Formula & Symmetry & Case & Method & Remark & Maximum site-projected spin moment [μB] \\
\hline
CoSb2F12 & #2 & - & GAM & - & 2.730 \\
SrRuFeO6 & #149 & - & DFT (PBEsol) & doubtful & 1.721 \\
Ca2CuF8 & #12 & - & GAM & - & 0.497 \\
SmMoO4Cl & C2/m & - & DFT (PBEsol) & - & 4.956 \\
RbNiInCl6 & #149 & (11-20)-oriented surface, 6.3 Å thick film & r2SCAN+rVV10 & - & 1.623 \\
Ba2SrO3 & #70 & N_O (site 1 of 2), 1 of 12 replaced & vdW-DF-cx & doubtful: differences from other cells or methods may come from unequal k-meshes, smearings or other settings & 0.718 \\
Ti2VSn2S10 & #12 & nanosheet, 1L & r2SCAN meta-GGA & - & 1.044 \\
Rb2LiCrI6 & #164 & (10-10)-oriented surface, 6.8 Å thick film & HISS & - & 3.341 \\